DFT results

Formula  Space group  System  Functional  Total spin magnetic moment of the cell [Bohr magnetons]  Largest atomic spin magnetic moment [Bohr magnetons]
Ag3NO3Se  R3c  Ge substituting for Se, 1 in 4  HLE17  2.001  0.752